formula & method & remark & thermochemical threshold energy at 0 K [eV] \\
\hline
gas-phase dissociative ionization e⁻ + AsMe2(SMe) → AsMe2 + SMe⁺ + 2 e⁻ & PBE0-D3(BJ)//ωB97X-D3(BJ) & not checked against measurements & 11.70 \\